Simulation summary

Nb₅Ga₂Sb (I4/mcm) was studied in DFT (r2SCAN), where its quadrupole coupling size (Sb) equals 99.5 MHz and its highest NQR line (Sb) equals 29.8 MHz.
Within DFT (r2SCAN), Mn₂CoZn (P4mm) is found to have a quadrupole coupling size (Zn) of 3.12 MHz and a highest NQR line (Zn) of 0.936 MHz.
Within DFT (r2SCAN), NaBeVO4 (I-4) is found to have a quadrupole coupling size (Be) of 0.025 MHz, a highest NQR line (Be) of 0.013 MHz, a field gradient Vzz (V) of 0.69 ×10²¹ V/m², a field gradient's asymmetry (V) of 0.00, a quadrupole coupling size (V) of 0.863 MHz and a highest NQR line (V) of 0.185 MHz.
LaZnAl (Ima2) was studied in DFT (r2SCAN), where its quadrupole coupling size (Zn) equals 6.61 MHz, its highest NQR line (Zn) equals 1.86 MHz, its field gradient Vzz (Al) equals -0.70 ×10²¹ V/m², its field gradient's asymmetry (Al) equals 0.38, its quadrupole coupling size (Al) equals 2.50 MHz and its highest NQR line (Al) equals 0.729 MHz.